Computed values

1. I4/mcm Hf2Ge(112) on P21/m TiS3(10-1): r2SCAN+rVV10 shortest interatomic distance across the interface 2.32 Å, interface dipole -1.58 eV